Simulation summary

crystal & space group & system & functional & remark & result \\
\hline
amorphous indium gallium zinc oxide with an atomic ratio of In:Ga:Zn = 1:1:2 & - & In atom (bonded to 5 O; 2.96 Å from the defect) at interstitial H (charge -1; as a hydroxyl; nearest metals Ga at 2.4 Å, In at 2.7 Å, In at 2.8 Å, Zn at 3.0 Å and In at 3.0 Å) & LAK on r²SCAN geometries & such values missed their lab check, which had only other elements; a learned potential made the glass; it may ionize in a larger cell; metals trap two of the electrons, and in HSE06 such forms are almost never as stable as charge +1; includes a lasting rearrangement of the glass & ¹¹⁵In C_Q -217 MHz \\
anatase polymorph of TiO2 with 1 Ga and 1 V incorporated substitutionally at Ti sites for every 8 formula units & - & most stable ordering identified (P-42m), optimized at zero stress & r²SCAN+rVV10 & not checked against measurements & shortest cell length 3.750 Å; intermediate unit-cell dimension 3.750 Å; max(a, b, c) 9.567 Å; volume per formula unit 33.63 Å^3; Δr_max from ideal atomic positions 0.07 Å \\
initially bare Ni(111), after adsorbing 19.2 Cl per nm² & - & reaction HCl(g) → Cl(surface) + 1/2 H2(g), 0.62 nm² cell & r²SCAN+rVV10 & this method missed its lab check; a lower structure may exist; a rebuilt layer, which a real surface needn't reach & coverage-averaged reaction energy, 0 → this coverage -0.63 eV \\
gas-phase reaction Al(NMe2)3 + H2S → Al(NMe2)2(SH) + HNMe2 & - & - & CCSD(T)//PBE0-D3(BJ) & not checked against measurements; the reactants first form a complex; the barrier from the reactants' complex may be much higher & enthalpy of activation at 298 K (one step, relative to separated reactants) -6.1 kJ/mol \\
beryllium–palladium neutral-atom pair in isolation & - & most stable electronic state found, plus sign indicates excess positive charge on the Pd side & scalar-relativistic r²SCAN & - & dipole moment at R = 0.125 Å -0.01 D; dipole moment at R = 0.15 Å -0.03 D; dipole moment at R = 0.2 Å 0.03 D; dipole moment at R = 0.25 Å -1.86 D; dipole moment at R = 0.3 Å -1.91 D; dipole moment at R = 0.35 Å -2.14 D \\
clean W(110) & - & reaction [C2H3O2]* + MoCp2H2 → H* + [C2H3O2]MoH(C5H5)2* (MoCp2H2 = bis(cyclopentadienyl)dihydridomolybdenum) at a full inhibitor layer of acetic acid (bound by AcOH → C2H3O2* + ½ H2; 7.4 per nm²), in-plane cell area 1.48 nm² & rev-vdW-DF2//r²SCAN+rVV10 & not checked against measurements; from a constrained structure, not a true saddle & transition-state energy relative to the separated reactants 8.86 eV; activation energy from the adsorbed state 9.30 eV \\
gold in place of an tantalum atom in amorphous Ta50N32O18 & - & unweighted average over sites & PBEsol on r²SCAN geometries & not checked against measurements; a learned potential made the glass; only 1 site gave a value; sites were chosen for an easy hop of the host's atom & E_a(vacancy hop) − E_a(Ta self-hop), from barrier difference minus vacancy binding 0.13 eV \\
N on O's site in amorphous Ga-Zn oxide (Ga:Zn = 1:5) & - & at an O site originally bonded to Zn at 1.82 Å, Zn at 2.05 Å, Zn at 2.12 Å, Zn at 2.18 Å & hybrid DFT (HSE06) & a learned potential made the glass; not checked against measurements, and a related check on crystals missed; the RPA puts such levels lower in energy; one site in one model & (-1/+1) level's depth below the conduction band minimum 1.30 eV \\
AlCpCl2 adsorbed on Al-terminated Al3Ta(110) & - & - & detailed balance with unit sticking on RPBE//rev-vdW-DF2 & the same calculation in rev-vdW-DF2 missed its lab check on binding energies & base-10 logarithm of the desorption rate constant in s⁻¹ at 200 °C 6.3; base-10 logarithm of the desorption rate constant in s⁻¹ at 300 °C 8.3; base-10 logarithm of the desorption rate constant in s⁻¹ at 400 °C 9.6 \\
gaseous In(MeCp)Me2 & - & name: dimethyl(methylcyclopentadienyl)indium & ωB97M-V without VV10//ωB97X-D3(BJ) & not checked against measurements & electronic contribution to the mean static polarizability 19.8 Å^3 \\
reaction [SnCl(H2O)3]⁺(aq) ⇌ [SnCl(OH)(H2O)2](aq) + H⁺(aq) & - & - & LC-ωPBE-D3(BJ)/SMD//B3LYP-D4 with no outer waters and a literature proton hydration energy & the same calculation in ωB97M-V/SMD missed its lab check; the method's mean absolute error on like measurements is 4.1 log units & acidity constant pK_a at 25 °C 3.8 \\
(22-41) twin in WC-type TaN & - & - & DFT (PBEsol) & not checked against measurements & γ_GB 3.079 J m-2 \\
Sn2LaLi & Cmcm & r2SCAN-optimized geometry with lattice parameters c < a < b & PBEsol + Boltzmann transport with a constant relaxation time & the same calculation in r2SCAN missed its lab check on Hall coefficients for a constant mean free path; so anisotropic that a polycrystal's value can lie far from the mean & ordinary Hall coefficient R_0 at 295 K in a weak field parallel to a (negative for electron-like carriers) -17.3 ×10⁻¹⁰ m³/C; ordinary Hall effect (OHE) coefficient in a weak b-axis magnetic field at 295 K (negative for electrons) 2.82 ×10⁻¹⁰ m³/C; 295 K low-field ordinary Hall coefficient (B along c, electrons negative, holes positive) -16.5 ×10⁻¹⁰ m³/C; ordinary ⟨R_H⟩ (295 K, B → 0, orientation average) -10.3 ×10⁻¹⁰ m³/C \\
gaseous Ta(SH)2 & - & name: bis(sulfanyl)tantalum & ωB97M-V//ωB97X-D3(BJ) & a ground state's spin is unsure & Ta 5d character of the vertically ionized orbital 50 %; Ta 6s character of the vertically ionized orbital 43 %; H 1s character of the vertically ionized orbital 4 %; r.m.s. radius of the orbital that loses an electron on vertical ionisation 1.7 Å \\
the gas-phase reaction ZnH(NiPr2) → ZnH2 + iPrN=CMe2 & - & - & ωB97M(2)//PBE0-D3(BJ) & not checked against measurements & single-step barrier height in enthalpy at 298 K 162.4 kJ/mol \\
(CH3)3CNH2(ads) on Mo3Si(110) with Si termination & - & - & detailed balance with unit sticking on r²SCAN+rVV10//rev-vdW-DF2 & the same calculation in rev-vdW-DF2 missed its lab check on binding energies & base-10 logarithm of the desorption rate constant in s⁻¹ at 200 °C 4.6; base-10 logarithm of the desorption rate constant in s⁻¹ at 300 °C 6.8; base-10 logarithm of the desorption rate constant in s⁻¹ at 400 °C 8.4 \\
MoOCl3 adsorbed on Mo(110) precovered with 5.3 Cl per nm² & - & 1.12 nm² cell & rev-vdW-DF2 & the layer rearranges into a higher form than its reference, and a lower one may exist; it may split as it lands & net Bader charge of the adsorbate -1.65 e; change in work function due to adsorption 0.21 eV; highest harmonic wavenumber of the adsorbate 517 cm⁻¹ \\
bare (10-10) surface of wurtzite ZnO & - & etch step CH2F2(g) → CH2F (on 1 O and 1 Zn) + F (on 1 Zn) (CH2F2 breaking its C-F bond), A_cell = 1.34 nm² & RPBE//r²SCAN+rVV10 & not checked against measurements & adsorption energy ΔE_ads of the unreacted species (more negative = more strongly bound) 0.03 eV; ΔE_rxn from isolated reactants to product -0.89 eV \\
bond scission of adsorbed CH3N(CH3)CH2CHN(CH3)CH3 that gives CH3N(CH3)CH2CN(CH3)CH3* and H* on cobalt (0001) & - & - & r²SCAN+rVV10//rev-vdW-DF2 & not checked against measurements & Δ_rE for separately adsorbed species 0.03 eV \\
amorphous GaZnO_x (Ga/Zn = 1/2) & - & Zn atom (bonded to 4 O; 2.74 Å from the defect) at an O vacancy holding one H (charge +1; as H on metal; the missing O was bonded to 2 Ga and 2 Zn; nearest metals Ga at 1.7 Å, Zn at 2.5 Å, Zn at 2.7 Å, Zn at 3.4 Å and Ga at 3.6 Å) & DFT (r2SCAN) & not checked against measurements; a learned potential made the glass; includes a lasting rearrangement of the glass; without the cell's charged background, about 0.2 eV higher per unit of positive charge; with the core hole its sign may differ & Zn 1s XPS binding energy shift (initial-state approximation) referenced to the mean of all Zn sites in the defect-free film 0.20 eV; initial-state ΔBE(Zn 1s) vs. the same atom without the defect 0.07 eV \\
polar orthorhombic (Pca21) ZrO2 with La on 12.5% of the cation sites and F on 6.25% of the anion sites & - & stress-free, one quasi-random Zr28La4O60F4 cell & DFT (LDA) & not checked against measurements & mean high-frequency relative permittivity 5.25 \\
aqueous cleavage of the Si-O bond of SiH-O at a corner of the cage Si4O6, whose other corners bear H (a cluster model of hydrogen silsesquioxane) by HF2⁻ & - & microsolvated by 3 extra waters, 1 mol/L etchant, associative route & ωB97M-V/C-PCM//B3LYP-D4 & this method missed its lab check; the change with temperature is unreliable; rough, as its top isn't a saddle & log10 of the Eyring rate constant per bond (s⁻¹) at 80 °C and 1 M etchant 5.8 \\
single Zr_Al defect 2.8 Å beneath the Al-terminated RuAl(100) surface & - & - & rev-vdW-DF2 & this method missed its lab check on pure metals & formation energy of substitutional Zr on the Al site (referenced to the elemental solids) -0.01 eV; E_seg (vs. equivalent site 5.8 Å deep, negative when this site is preferred) 0.12 eV \\
[MoOF2(OH)(H2O)2] dissolved in water & - & distorted octahedral, S = 1/2 & B3LYP-D4/C-PCM with no outer waters & a structure keeps a stray imaginary mode & length of the O–H bond to the most positive H atom 0.974 Å; ZPE correction 183.5 kJ/mol; Mo coordination number 6 \\